Simulation summary

Calculations on Hf on the Sc site (3-fold site) in hexagonal Sc3P2Bi (space group P63/mmc, no. 194) (1 in every 18 substituted) with r2SCAN yield a lattice parameter a of 3.833 Å, a lattice parameter c of 19.93 Å, a ⟨d⟩ from the doped site to its 3 NNs of 2.569 Å and a change in cell volume per atom of -0.294 %.